Calculated properties

Formula, Space group, Theory, Result
orthorhombic CaNi₂O₄ (calcium nickel oxide), Cmcm, r²SCAN, net magnetization 0.3 μB/atom
tetragonal ordered Sn₀.₂Si₀.₈C, I4̄m2, GFN1-xTB (tight binding), C13 134.3 GPa; C33 298.3 GPa; C44 142.0 GPa